1. ScHf3C2S2 (space group P3m1): mBEEF enthalpy of formation -1.4 eV atom⁻¹